derived from perturbation theory for the dielectric response (r²SCAN) predicts that orthorhombic ScKCl4 in Cmcm, #63 has a maximum principal refractive index n_max of 1.73 and a largest principal component of the Born dynamical charge on scandium of 4.18 e.

derived from perturbation theory for the dielectric response (r²SCAN) predicts that In2S3 in Ia-3 has a maximum principal refractive index n_max of 2.68 and a mean Born effective charge Z* of indium of 3.68 e.